bare Cu(110), reaction Ru(EtCp)2 → Ru(EtCp)* + EtCp* (Ru(EtCp)2 = bis(ethylcyclopentadienyl)ruthenium), 1.08 nm² cell by r2SCAN+rVV10 (remark: not checked against measurements) → reaction energy before product desorption, relative to the separated reactants -2.22 eV